First-principles data

Formula	Space group	Theory	ω_p [eV]	rms electron group velocity at E_F [×10⁵ m/s]	ρλ [×10⁻¹⁶ Ω m²]	Minimum plasma frequency [eV]	Maximum Drude plasma frequency [eV]	ρλ along the most favorable axis [×10⁻¹⁶ Ω m²]
RhPd3Sb2	C2/m	r2SCAN	3.81	3.90	15.3	3.22	4.38	11.7